Computed values

rhombohedral PdPbF6 [R-3m] | PBEsol | wavenumber of the lowest-lying optical phonon at the Brillouin zone centre (negative if imaginary): -53.41 cm-1
orthorhombic Cu2SnTe3 [Imm2], (001)-plane biaxial strain: +1.6%, cell clamped out of plane | PBEsol | wavenumber of the lowest-lying optical phonon at the Brillouin zone centre (negative if imaginary): 47.73 cm-1
InGaAs2 [R3m] | r2SCAN | wavenumber of the lowest-lying optical phonon at the Brillouin zone centre (negative if imaginary): 38.75 cm-1
Li2CdSnBr6 [R3], -1.5% biaxial strain in the (10-10) plane | MACE-MPA-0 (machine-learned potential) | wavenumber of the lowest-lying optical phonon at the Brillouin zone centre (negative if imaginary): 45.27 cm-1